Relaxed structures from a DFT study of an As vacancy near the interface of Al2O3 on In0.5Ga0.5As(110)

They can include metastable forms and reference structures, such as a clean host or a free molecule. Learned potentials proposed many of the starting structures, and made any amorphous part.

A periodic cell (Al60As53Ga30H4In24O90, charge -1), relaxed in r2SCAN:
261
Lattice="11.849 0 0 0 12.4576 0 0.4713 -0.3127 30.4117" pbc="T T T"
As 1.647 4.081 0.174
As 1.639 8.188 0.196
As 7.377 8.253 0.194
As 1.636 12.381 0.326
As 7.826 4.146 0.445
Ga 3.098 6.139 0.507
Ga 9.088 1.909 0.655
Ga 8.916 6.452 0.686
Ga 8.944 10.041 0.732
Ga 2.747 10.249 0.841
As 7.734 12.283 0.809
Ga 2.746 2.042 0.894
H 8.532 12.297 2.097
In 0.23 4.078 2.394
In 6.122 4.114 2.522
In 0.284 8.174 2.45
In 6.072 8.159 2.489
In 0.175 12.308 2.521
As 4.455 2.063 2.644
As 4.439 6.112 2.601
As 10.446 6.154 2.585
As 4.411 10.202 2.638
As 10.486 1.982 2.657
As 10.447 10.195 2.654
In 5.849 12.346 2.728
As 1.691 4.042 4.616
As 7.664 4.024 4.649
As 1.742 8.143 4.636
As 7.634 8.158 4.616
Ga 9.004 1.937 4.692
Ga 3.064 1.977 4.729
Ga 3.13 6.077 4.688
Ga 9.043 6.105 4.673
Ga 3.07 10.233 4.73
Ga 8.998 10.232 4.681
As 1.723 12.324 4.659
As 7.603 12.318 4.705
In 0.114 3.982 6.724
In 0.109 8.144 6.693
In 6.05 8.13 6.728
As 10.36 10.225 6.732
In 0.113 12.305 6.741
As 4.436 1.928 6.791
As 10.346 1.913 6.776
In 6.068 3.988 6.759
As 4.454 6.048 6.76
As 10.365 6.064 6.764
As 4.457 10.217 6.766
In 6.037 12.309 6.825
As 1.678 3.94 8.837
Ga 3.047 6.019 8.805
As 1.715 8.112 8.761
As 7.635 8.128 8.815
Ga 3.072 10.204 8.826
Ga 8.997 10.215 8.814
As 1.693 12.272 8.832
Ga 3.082 1.876 8.889
Ga 8.994 1.902 8.89
As 7.624 3.978 8.871
Ga 8.997 6.052 8.86
As 7.632 12.286 8.892
In 11.965 8.117 10.837
In 11.899 3.948 10.926
As 4.382 6.021 10.871
In 5.988 8.085 10.87
As 4.461 10.201 10.871
As 10.337 10.166 10.861
In 11.955 12.246 10.938
As 4.468 1.834 10.969
As 10.315 1.856 10.988
In 6.006 3.944 10.966
As 10.317 6.038 10.953
In 6.136 12.218 11.066
Ga 2.973 6.111 12.902
Ga 3.058 10.223 12.899
Ga 3.031 1.897 13.008
As 1.689 3.994 12.979
Ga 8.885 5.911 13.04
As 7.508 7.963 12.982
As 1.602 8.21 12.977
As 1.695 12.277 13.024
Ga 8.954 1.766 13.127
As 7.525 3.838 13.114
Ga 9.219 9.781 13.09
As 7.753 12.035 13.168
In 11.34 8.783 14.627
In 11.64 11.772 14.873
As 10.572 1.785 15.013
In 11.908 4.024 15.034
As 4.241 6.072 15.016
As 10.381 6.178 14.977
As 4.427 10.241 15.02
In 5.91 8.093 15.065
As 4.339 1.884 15.171
In 5.883 3.994 15.225
In 6.128 -0.131 15.26
Ga 2.371 6.406 16.62
Ga 2.671 9.92 16.714
As 0.851 8.313 16.874
Ga 2.723 2.019 17.05
As 7.889 3.797 17.009
Ga 9.009 5.984 16.995
As 1.594 12.207 16.972
As 7.515 8 17.195
Ga 9.645 1.692 17.286
As 1.375 4.187 17.331
As 7.669 0.139 17.398
Ga 8.514 10.339 17.476
H 3.407 9.445 18.15
O 3.362 6.73 18.234
O 10.347 10.101 18.205
H 7.31 3.845 18.431
Al 11.476 11.463 18.415
O 10.643 2.831 18.53
O 10.599 0.437 18.823
O 3.435 1.521 18.887
O 9.934 5.604 18.866
O 4.953 4.191 19.053
Al 11.256 4.438 19.091
Al 2.206 0.175 19.303
Al 3.756 5.427 19.333
Al 3.832 8.066 19.321
O 8.066 10.048 19.474
Al 7.081 8.553 19.61
O 5.247 9.166 19.554
Al 9.888 9.301 19.749
O 0.797 11.205 19.72
Al 11.187 1.751 19.896
Al 4.039 2.808 19.948
O 8.851 7.873 19.929
O 6.293 11.641 20.086
O 1.142 1.392 20.233
O 2.789 4.19 20.203
Al 9.005 6.203 20.247
O 3.247 11.328 20.224
Al 6.258 4.154 20.268
O 4.558 6.693 20.318
O 2.316 8.449 20.323
O 5.947 2.419 20.376
O 0.729 5.815 20.413
Al 4.903 10.684 20.391
O 7.34 5.556 20.473
Al 1.897 10.166 20.534
Al 6.351 0.781 20.706
O 11.378 8.666 20.66
O 11.03 3.679 20.753
Al 8.173 11.262 20.761
Al 0.841 7.49 20.892
O 9.929 10.713 20.913
O 8.083 0.62 21.049
O 6.724 8.069 21.369
Al 1.65 4.699 21.457
Al 5.889 6.462 21.489
O 10.683 1.207 21.609
O 3.574 2.219 21.622
Al 1.885 1.86 21.758
O 5.413 4.64 21.797
O 9.841 6.036 21.861
Al 11.187 10.055 21.972
O 5.309 0.509 22.064
Al 9.042 1.487 22.186
Al 10.255 4.304 22.206
O 1.216 10.074 22.161
O 4.97 10.271 22.154
O 7.708 10.569 22.385
O 1.183 3.269 22.504
O 8.797 3.227 22.572
Al 6.447 9.324 22.562
O 2.622 5.526 22.687
O 0.596 7.181 22.716
O 1.446 0.572 22.92
Al 4.846 2.069 22.937
Al 11.504 0.491 23.006
Al 10.657 7.242 23.002
O 5.161 6.716 23.076
O 10.464 8.963 23.202
Al 4.329 5.123 23.258
O 11.074 11.332 23.328
Al 4.791 11.724 23.253
O 8.942 0.522 23.674
O 11.174 4.478 23.692
Al 1.977 9.753 23.711
O 6.493 2.093 23.849
O 2.907 8.274 23.845
Al 1.979 6.705 23.898
Al 7.974 11.459 23.925
O 4.303 3.509 23.988
O 4.11 0.845 24.113
Al 7.663 3.414 24.065
O 3.191 11.021 24.131
O 6.159 8.791 24.192
O 6.282 11.807 24.223
O 11.193 1.649 24.296
Al 0.501 3.067 24.261
Al 4.545 7.718 24.387
Al 2.376 0.597 24.455
O 6.971 4.853 24.617
O 10.149 6.779 24.621
Al 10.744 10.116 24.604
O 2.081 2.284 24.93
O 3.635 6.097 24.875
O 0.725 9.761 24.927
O 8.883 10.371 24.956
Al 6.118 0.852 25.211
Al 9.546 1.361 25.19
Al 11.263 5.402 25.247
O 8.866 3.009 25.318
O 0.939 6.458 25.387
Al 3.715 2.846 25.514
O 12.111 3.896 25.831
O 7.776 0.592 25.946
Al 6.568 8.561 25.911
O 2.071 -0.127 26.037
Al 3.309 11.067 25.978
O 7.549 7.071 26.075
O 4.839 8.215 26.125
Al 9.301 7.087 26.157
O 5.045 1.86 26.297
Al 6.881 5.369 26.266
O 4.911 11.42 26.329
O 10.787 10.351 26.385
Al 3.809 5.665 26.605
O 3.018 4.039 26.69
O 10.142 1.494 26.839
O 10.235 5.704 26.757
O 2.527 9.749 26.846
Al 0.668 9.985 26.78
Al 8.999 10.15 26.784
O 7.161 9.866 26.933
O 5.397 5.474 27.048
Al 9.024 3.11 27.13
Al 1.211 6.863 27.14
Al 1.35 3.714 27.216
O 9.466 8.418 27.294
O 2.929 7.003 27.424
O 7.764 4.362 27.461
Al 3.764 8.61 27.52
O 12.167 8.314 27.59
Al 7.938 0.399 27.711
Al 5.763 10.763 27.704
Al 1.779 0.381 27.798
O 0.966 2.032 27.804
O 0.78 5.307 27.94
O 0.517 11.515 27.953
O 9.096 11.53 27.965
Al 4.979 1.266 28.051
Al 11.108 1.909 28.235
O 6.299 -0.07 28.263
O 3.407 0.626 28.25
O 8.088 2.045 28.256
O 10.428 3.559 28.309
Al 10.893 5.255 28.346
O 4.775 9.588 28.516
Al 10.681 8.289 28.628
Al 6.989 3.369 28.836
Al 10.742 11.525 28.783
O 5.465 2.628 28.978
O 10.538 6.639 29.357
O 10.714 0.756 29.492
O 10.594 9.855 29.488
H 4.637 5.828 29.767

A periodic cell (Al60As53Ga30H4In24O90, charge -3), relaxed in r2SCAN:
261
Lattice="11.849 0 0 0 12.4576 0 0.4713 -0.3127 30.4117" pbc="T T T"
As 1.648 4.083 0.164
As 1.64 8.191 0.19
As 7.383 8.254 0.173
As 1.647 12.385 0.312
As 7.835 4.157 0.447
Ga 3.099 6.141 0.494
Ga 9.096 1.914 0.643
Ga 8.927 6.459 0.672
Ga 8.949 10.046 0.704
Ga 2.767 10.249 0.808
As 7.74 12.288 0.793
Ga 2.756 2.046 0.873
H 8.537 12.3 2.081
In 0.236 4.084 2.388
In 6.126 4.123 2.517
In 0.292 8.182 2.45
In 6.078 8.165 2.472
In 0.184 12.312 2.506
As 10.492 1.986 2.639
As 4.46 2.071 2.622
As 4.441 6.12 2.582
As 10.452 6.163 2.57
As 4.417 10.207 2.613
As 10.45 10.202 2.62
In 5.853 12.353 2.713
As 7.665 4.033 4.636
As 1.692 4.052 4.603
As 1.741 8.152 4.636
As 7.631 8.165 4.599
Ga 9.001 10.238 4.645
As 1.729 12.33 4.638
Ga 9.003 1.942 4.671
Ga 3.068 1.987 4.711
Ga 3.131 6.087 4.672
Ga 9.046 6.114 4.661
Ga 3.076 10.237 4.714
As 7.6 12.323 4.687
As 10.348 1.917 6.739
In 0.109 3.992 6.716
As 4.446 6.059 6.739
As 10.364 6.077 6.745
In 6.048 8.138 6.724
In 0.115 8.153 6.713
As 4.451 10.224 6.749
As 10.362 10.233 6.679
In 0.116 12.31 6.726
As 4.431 1.94 6.77
In 6.063 4 6.751
In 6.031 12.318 6.817
As 1.663 3.959 8.825
As 7.632 3.987 8.842
Ga 3.036 6.04 8.793
As 1.688 8.123 8.796
As 7.63 8.139 8.8
Ga 3.061 10.203 8.823
Ga 9.004 10.22 8.762
As 1.688 12.281 8.811
Ga 3.064 1.893 8.874
Ga 8.989 1.902 8.853
Ga 9 6.067 8.856
As 7.625 12.289 8.873
As 4.386 6.024 10.832
As 10.332 10.166 10.788
As 4.449 1.853 10.936
As 10.31 1.866 10.931
In 5.999 3.953 10.931
In 11.889 3.965 10.938
As 10.308 6.061 10.947
In 5.979 8.094 10.872
As 4.439 10.199 10.858
In 11.939 12.243 10.924
In 11.986 8.133 10.951
In 6.096 12.228 11.048
Ga 2.95 6.171 12.856
Ga 3.024 10.141 12.909
Ga 8.919 1.794 13.047
Ga 3.017 1.888 13.001
As 1.7 4.012 12.967
Ga 8.855 5.972 13.038
As 7.48 8.023 12.986
Ga 9.178 9.902 13.009
As 1.716 12.261 12.976
As 7.508 3.873 13.071
As 1.527 8.18 13.142
As 7.691 12.086 13.14
In 11.634 11.876 14.8
As 10.529 1.859 14.91
In 11.858 4.109 14.986
As 4.213 6.049 14.979
As 10.323 6.268 14.986
In 10.866 9.087 14.976
As 4.424 10.229 15.016
In 5.806 3.951 15.147
In 5.898 8.061 15.127
As 4.314 1.812 15.173
In 6.18 12.271 15.372
Ga 2.35 6.415 16.602
Ga 2.65 9.92 16.702
Ga 9.11 10.079 16.763
As 7.795 3.761 16.938
Ga 8.874 5.967 16.948
As 0.84 8.313 16.851
Ga 2.657 1.983 17.03
As 1.511 12.19 16.986
Ga 9.386 1.749 17.08
As 1.317 4.17 17.313
As 7.455 7.938 17.25
As 7.877 12.275 17.388
H 3.4 9.446 18.146
O 3.344 6.728 18.232
O 10.463 9.991 18.306
O 10.525 2.653 18.431
H 7.239 3.732 18.363
Al 11.455 11.411 18.546
O 9.851 5.497 18.806
O 3.414 1.513 18.873
Al 11.094 4.257 18.914
O 10.546 0.275 19.081
O 4.948 4.19 19.051
Al 2.193 0.159 19.308
Al 3.744 5.427 19.327
Al 3.836 8.068 19.318
Al 7.095 8.555 19.604
O 5.24 9.165 19.581
O 8.062 10.005 19.628
Al 9.807 9.306 19.79
O 0.875 11.197 19.759
Al 11.135 1.683 19.89
Al 4.029 2.794 19.927
O 8.859 7.811 19.904
O 6.281 11.693 20.048
O 1.127 1.389 20.223
O 2.799 4.175 20.2
Al 9.007 6.155 20.212
Al 6.239 4.151 20.277
O 4.548 6.681 20.326
O 3.287 11.357 20.26
O 5.938 2.42 20.375
O 2.344 8.47 20.359
Al 4.935 10.698 20.385
O 7.342 5.518 20.491
O 0.81 5.867 20.505
O 10.978 3.635 20.642
Al 1.964 10.182 20.589
Al 6.365 0.792 20.721
O 11.334 8.623 20.77
Al 8.22 11.281 20.769
Al 0.867 7.525 20.94
O 9.957 10.72 20.983
O 8.089 0.637 21.079
O 6.734 8.053 21.386
Al 1.693 4.715 21.463
Al 5.893 6.463 21.485
O 3.573 2.208 21.618
O 10.702 1.251 21.674
Al 1.875 1.861 21.732
O 5.407 4.632 21.815
O 9.873 6.015 21.83
Al 11.196 10.038 22.01
O 5.346 0.528 22.097
Al 10.301 4.288 22.146
Al 9.053 1.499 22.208
O 1.234 10.073 22.197
O 5.002 10.293 22.165
O 7.712 10.603 22.417
O 1.177 3.273 22.481
O 8.821 3.243 22.576
Al 6.476 9.331 22.553
O 2.64 5.509 22.736
O 0.623 7.219 22.78
O 1.459 0.584 22.924
Al 4.853 2.086 22.928
Al 11.519 0.491 23.029
Al 10.67 7.258 22.961
O 5.176 6.716 23.086
Al 4.348 5.127 23.275
O 10.466 8.969 23.269
Al 4.82 11.737 23.267
O 11.103 11.337 23.377
O 8.952 0.537 23.702
O 11.188 4.461 23.666
Al 1.989 9.749 23.738
O 6.518 2.131 23.849
Al 1.995 6.711 23.915
O 2.932 8.28 23.881
Al 7.982 11.473 23.944
O 4.319 3.513 24
O 4.122 0.866 24.124
Al 7.7 3.445 24.057
O 3.203 11.03 24.143
Al 0.514 3.07 24.244
O 6.176 8.804 24.198
O 11.223 1.642 24.332
O 6.294 11.836 24.27
Al 4.572 7.721 24.397
Al 2.391 0.602 24.452
O 6.986 4.865 24.634
O 10.152 6.756 24.587
Al 10.759 10.128 24.639
O 2.09 2.291 24.933
O 3.67 6.103 24.901
O 0.746 9.77 24.964
O 8.893 10.4 24.992
Al 6.165 0.913 25.198
Al 9.573 1.378 25.197
Al 11.273 5.403 25.215
O 8.893 3.028 25.325
O 0.955 6.452 25.401
Al 3.728 2.837 25.511
O 12.122 3.903 25.817
Al 6.586 8.574 25.913
O 2.091 -0.115 26.044
O 7.792 0.634 25.967
Al 3.31 11.061 25.984
O 7.563 7.078 26.075
Al 9.318 7.084 26.123
O 4.863 8.219 26.143
O 5.069 1.866 26.303
Al 6.895 5.38 26.279
O 10.801 10.356 26.426
O 4.904 11.371 26.369
Al 3.833 5.663 26.621
O 3.039 4.036 26.694
O 10.252 5.708 26.74
Al 0.687 9.982 26.803
Al 9.006 10.152 26.802
O 10.153 1.501 26.853
O 2.541 9.748 26.874
O 7.174 9.861 26.964
Al 9.036 3.112 27.136
O 5.42 5.474 27.08
Al 1.23 6.858 27.143
Al 1.363 3.716 27.194
O 9.481 8.409 27.274
O 2.948 7.002 27.437
O 7.781 4.368 27.469
Al 3.785 8.61 27.536
O 12.184 8.306 27.596
Al 7.943 0.409 27.722
Al 5.771 10.75 27.735
Al 1.797 0.392 27.8
O 0.979 2.041 27.801
O 0.796 5.301 27.939
O 0.541 11.523 27.96
O 9.099 11.541 27.973
Al 4.998 1.27 28.052
Al 11.125 1.918 28.239
O 6.307 -0.071 28.275
O 3.42 0.654 28.259
O 8.102 2.053 28.274
O 10.44 3.566 28.312
Al 10.907 5.259 28.328
Al 10.688 8.285 28.612
O 4.791 9.571 28.56
Al 7.003 3.38 28.842
Al 10.756 11.529 28.764
O 5.481 2.632 28.981
O 10.548 6.638 29.344
O 10.733 0.756 29.487
O 10.601 9.855 29.463
H 4.631 5.828 29.749

A periodic cell (Al60As53Ga30H4In24O90, charge +2, net moment 1 μB), relaxed in r2SCAN:
261
Lattice="11.849 0 0 0 12.4576 0 0.4713 -0.3127 30.4117" pbc="T T T"
As 1.721 4.129 0.154
As 1.692 8.221 0.227
As 7.397 8.277 0.229
As 1.703 12.432 0.31
As 7.848 4.155 0.439
Ga 3.166 6.185 0.514
Ga 9.106 1.918 0.668
Ga 8.933 6.47 0.699
Ga 8.979 10.045 0.762
Ga 2.79 10.294 0.847
As 7.772 12.289 0.829
Ga 2.83 2.096 0.871
H 8.588 12.308 2.106
In 0.294 4.119 2.366
In 6.189 4.157 2.534
In 0.348 8.207 2.486
In 6.119 8.201 2.521
In 0.247 12.354 2.501
As 10.553 2.022 2.644
As 4.532 2.105 2.64
As 4.503 6.151 2.619
As 10.507 6.188 2.581
As 4.466 10.244 2.65
As 10.525 10.236 2.655
In 5.91 12.382 2.739
As 1.776 4.093 4.595
As 7.765 4.082 4.647
As 7.727 8.213 4.625
As 1.816 12.379 4.636
Ga 3.151 2.034 4.707
Ga 9.094 1.99 4.68
Ga 3.205 6.129 4.694
Ga 9.133 6.162 4.667
As 1.816 8.19 4.694
Ga 3.144 10.281 4.732
Ga 9.091 10.282 4.673
As 7.698 12.368 4.703
In 0.222 4.056 6.695
In 6.182 4.059 6.739
In 6.157 8.191 6.724
As 10.483 10.285 6.723
In 0.223 12.37 6.702
As 4.559 2 6.766
As 10.47 1.979 6.764
As 4.562 6.116 6.764
As 10.473 6.128 6.771
In 0.225 8.199 6.781
As 4.558 10.269 6.768
In 6.139 12.365 6.803
Ga 3.195 1.991 8.821
As 1.815 4.053 8.809
Ga 3.199 6.125 8.809
Ga 9.127 6.114 8.849
As 7.779 8.19 8.812
Ga 3.189 10.263 8.813
Ga 9.131 10.266 8.774
As 1.863 12.365 8.761
Ga 9.135 1.965 8.854
As 7.765 4.031 8.853
As 1.82 8.181 8.918
As 7.776 12.348 8.86
In 0.311 -0.103 10.833
As 4.624 6.133 10.845
As 4.624 10.249 10.84
As 10.57 10.282 10.782
In 6.173 -0.105 10.915
As 4.532 1.939 10.935
In 0.215 4.006 10.883
In 6.142 4 10.907
In 6.254 8.211 10.925
As 10.476 1.928 10.967
As 10.45 6.077 10.985
In 0.199 8.155 11.011
Ga 3.294 6.022 12.875
Ga 3.328 10.265 12.893
Ga 3.17 1.897 13.013
Ga 9.073 2.001 13.042
As 1.848 4.007 12.955
Ga 9.013 6.08 13.017
As 1.859 12.248 12.962
As 7.689 -0.016 13.067
As 7.671 4.021 13.057
As 1.979 8.161 13.101
As 7.825 8.229 13.077
In 9.453 10.438 13.161
In 11.689 11.876 14.637
As 10.602 1.835 15.011
In 12.077 4.017 14.997
As 4.569 5.985 14.966
As 4.655 10.219 14.989
As 10.35 6.049 15.111
In 6.13 8.066 15.065
In 6.189 -0.148 15.222
As 4.47 1.865 15.181
In 6.115 3.861 15.172
As 1.474 8.286 15.518
Ga 10.869 8.424 15.517
Ga 2.644 6.189 16.431
Ga 2.799 10.173 16.533
Ga 9.16 9.674 16.803
As 8.233 12 16.856
As 1.487 12.242 16.873
Ga 2.767 1.946 16.967
As 7.968 3.489 17.117
Ga 8.949 5.749 17.129
As 1.493 4.18 17.273
As 7.506 7.768 17.278
Ga 9.873 1.719 17.386
H 3.091 9.395 17.96
O 3.231 6.716 18.171
O 10.396 9.916 18.331
H 7.229 3.546 18.445
O 10.979 2.882 18.516
O 3.314 1.472 18.841
O 9.904 5.533 18.922
O 10.435 0.558 18.968
O 4.854 4.145 19.031
Al 11.33 4.516 19.232
Al 10.931 11.373 19.178
Al 2.047 0.146 19.262
Al 3.638 5.374 19.274
Al 3.723 8.015 19.292
O 5.111 9.149 19.437
Al 6.975 8.507 19.587
O 8.003 9.946 19.604
O 0.727 11.229 19.747
Al 9.694 9.144 19.777
Al 3.924 2.75 19.929
O 8.713 7.727 19.949
O 6.226 11.683 19.949
Al 11.168 1.871 20.025
O 3.167 11.281 20.124
O 2.684 4.149 20.185
O 2.163 8.402 20.226
O 1.078 1.37 20.276
O 5.844 2.366 20.329
Al 6.124 4.098 20.29
Al 8.899 6.078 20.294
O 4.426 6.648 20.272
Al 4.845 10.683 20.295
O 0.607 5.714 20.384
O 7.235 5.459 20.456
Al 1.839 10.138 20.517
Al 6.255 0.758 20.737
O 11.236 8.577 20.682
O 10.017 10.8 20.743
Al 8.041 11.246 20.736
O 10.876 3.625 20.805
Al 0.727 7.424 20.907
O 7.996 0.586 21.057
O 6.574 8.025 21.316
Al 1.605 4.636 21.498
Al 5.755 6.42 21.466
O 3.502 2.189 21.625
O 10.614 1.183 21.665
Al 1.827 1.804 21.807
O 5.286 4.605 21.784
O 9.742 5.962 21.897
O 5.186 0.445 22.038
Al 11.146 9.994 21.975
O 1.165 9.996 22.141
O 4.937 10.247 22.05
Al 8.955 1.439 22.224
Al 10.129 4.239 22.293
O 7.703 10.52 22.352
O 1.095 3.221 22.516
Al 6.393 9.292 22.521
O 8.683 3.167 22.616
O 2.557 5.487 22.694
O 0.509 7.093 22.697
O 1.372 0.52 22.961
Al 4.764 2.002 22.977
Al 10.568 7.187 23.016
Al 11.421 0.451 23.063
O 5.081 6.674 23.064
O 10.374 8.918 23.167
Al 4.706 11.644 23.22
Al 4.269 5.079 23.293
O 10.996 11.27 23.289
O 8.891 0.458 23.691
O 11.093 4.43 23.737
Al 1.927 9.702 23.719
O 2.834 8.212 23.811
O 6.396 1.985 23.859
Al 1.914 6.654 23.916
Al 7.914 11.404 23.933
O 4.228 3.458 23.997
O 4.032 0.763 24.124
Al 7.525 3.324 24.12
O 6.099 8.759 24.148
O 3.189 10.909 24.126
O 6.213 11.713 24.154
Al 0.42 3.032 24.312
O 11.125 1.601 24.353
Al 4.48 7.689 24.371
Al 2.297 0.609 24.492
O 6.838 4.782 24.641
O 10.091 6.756 24.641
Al 10.674 10.065 24.598
O 2.025 2.284 24.946
O 3.577 6.059 24.881
O 0.651 9.713 24.902
O 8.823 10.298 24.942
Al 9.44 1.302 25.228
Al 5.951 0.665 25.283
O 8.763 2.95 25.345
Al 11.2 5.377 25.285
O 0.875 6.434 25.395
Al 3.664 2.846 25.557
O 7.686 0.489 25.947
O 12.053 3.875 25.871
Al 6.516 8.546 25.877
O 2.02 -0.168 26.031
Al 3.303 11.07 25.968
O 7.489 7.05 26.054
O 4.778 8.226 26.09
Al 9.237 7.072 26.178
O 4.982 1.853 26.314
Al 6.809 5.351 26.28
O 4.916 11.54 26.278
O 10.734 10.354 26.366
Al 3.75 5.657 26.625
O 2.961 4.035 26.718
O 10.167 5.688 26.778
O 2.49 9.753 26.808
Al 0.62 9.986 26.768
Al 8.947 10.136 26.785
O 10.051 1.447 26.868
O 7.098 9.862 26.898
O 5.337 5.498 27.076
Al 8.953 3.096 27.15
Al 1.152 6.856 27.152
Al 1.298 3.705 27.262
O 9.413 8.411 27.302
O 2.871 7.006 27.419
O 7.7 4.356 27.478
Al 3.708 8.607 27.498
O 12.122 8.317 27.588
Al 7.898 0.382 27.723
Al 5.731 10.788 27.675
Al 1.733 0.355 27.818
O 0.918 2.008 27.814
O 0.721 5.305 27.958
O 0.47 11.496 27.957
O 9.046 11.501 27.982
Al 4.935 1.271 28.075
O 3.373 0.595 28.218
Al 11.057 1.886 28.23
O 6.254 -0.07 28.282
O 8.011 2.033 28.263
O 10.379 3.537 28.306
Al 10.834 5.239 28.364
O 4.708 9.634 28.45
Al 10.638 8.287 28.633
Al 10.698 11.512 28.794
Al 6.936 3.366 28.866
O 5.407 2.625 29.024
O 10.51 6.638 29.366
O 10.688 0.743 29.501
O 10.578 9.845 29.499
H 4.724 5.888 29.793
